## Ni₂RuTiGe₂ (P4mm)
DFT-r2SCAN results
K_0: 189 GPa

## TaB₃ (R3̄m)
DFT-HSE06 results
remark: doubtful: it includes the strain energy of another functional's geometry
formation enthalpy: -0.54 eV per atom